Calculated properties

cobalt tantalum silicide (Co6TaSi4) [P-6m2] / PBEsol / near-Fermi-level density of states (DOS, window half-width ≈ 0.4 eV) 0.745 states/eV per atom